Computed values

ScSeS in P2$_1$, #4 by r²SCAN => CIE L* 60, colour parameter a* -2, colour coordinate b* -10, CIE 1976 a,b chroma 10
GaScY$_2$O in P4/mmm, #123 by r²SCAN => CIE L* 81, colour parameter a* 1, colour coordinate b* 6, CIE 1976 a,b chroma 6
SnV$_4$Nb in F$\bar{4}$3m, #216 by r²SCAN => CIE L* 81, colour parameter a* -3, colour coordinate b* 4, CIE 1976 a,b chroma 5
In$_2$Ba$_3$GeSi in Imm2, #44 by r²SCAN => CIE L* 72, colour parameter a* 0.00, colour coordinate b* -3, CIE 1976 a,b chroma 3
Zn$_2$Rh$_4$MgSi in P4/mmm, #123 by r²SCAN => CIE L* 77, colour parameter a* -3, colour coordinate b* 1, CIE 1976 a,b chroma 3
BaTe$_3$ in Pmm2, #25 by r2SCAN+rVV10 => CIE L* 57, colour parameter a* 7, colour coordinate b* -6, CIE 1976 a,b chroma 9
GdRu3B2 in P6/mmm by r²SCAN => CIE L* 73, colour parameter a* 9, colour coordinate b* 0.00, CIE 1976 a,b chroma 9
Co$_3$LaSi$_7$ in R$\bar{3}$c, #167 by r²SCAN => CIE L* 76, colour parameter a* 0.00, colour coordinate b* 0.00, CIE 1976 a,b chroma 0.00
Zn$_2$Ru$_2$YC in P4/mmm, #123 by r²SCAN => CIE L* 77, colour parameter a* -2, colour coordinate b* 4, CIE 1976 a,b chroma 5
InSnTe2 in R-3m by r2SCAN+rVV10 => CIE L* 86, colour parameter a* -4, colour coordinate b* 4, CIE 1976 a,b chroma 6
ZnCuLa in P$\bar{6}$m2, #187 by r²SCAN => CIE L* 85, colour parameter a* -2, colour coordinate b* 16, CIE 1976 a,b chroma 16
AlGa$_2$Fe$_5$ in I4/mmm, #139 by r²SCAN => CIE L* 76, colour parameter a* -2, colour coordinate b* -2, CIE 1976 a,b chroma 3